Calculated properties

formula, symmetry, case, method, remark, step formation energy per period [meV], step formation energy per length [meV/Å]
Co, Fm-3m, "B step (close-packed, with a triangular microfacet) on the (111) surface, unreconstructed, one layer high, from the vicinal (775) surface with terraces 13.4 Å wide", PBEsol, the same calculation in r2SCAN+rVV10 missed its lab check, 468, 191.1